[r2SCAN meta-GGA] CuGeAsS in Pca2₁, No. 29: formation energy = -0.24 eV/atom
[r2SCAN meta-GGA] ZrBe₁₆Ge₁₅As₃₂ in P4̄, No. 81: formation energy = -0.25 eV/atom
[r2SCAN+U] Mg₄Fe₃SnP₁₆O₄₈ in P1̄, No. 2: formation energy = -2.46 eV/atom
[r2SCAN meta-GGA] Li₃Zn₂Ga₉ in Immm, No. 71: formation energy = -0.16 eV/atom